DFT results

Calculations on the reaction O-H* + SiMe2(NMe2)2 → O-SiMe2(NMe2)* + HNMe2 (SiMe2(NMe2)2 = bis(dimethylamino)dimethylsilane) on hydroxylated m-ZrO2(-111) surface (4.5 bridging OH/nm²) (surface cell area 1.33 nm²) with rev-vdW-DF2//r²SCAN+rVV10 (remark: r2SCAN+rVV10 missed its lab check on barriers; includes a rearrangement of the surface) yield an activation barrier from the adsorbed state of 0.86 eV. With r²SCAN+rVV10, we obtain for wurtzite AlN with Zn on 8.33% of the cation sites and Si on 8.33% of the cation sites ((0001) film at +2% biaxial strain, one quasi-random Al40Zn4Si4N48 cell) (remark: not checked against measurements) a static dielectric constant perpendicular to c at fixed strain of 8.55 and a static dielectric tensor component ε33 at fixed strain of 9.94.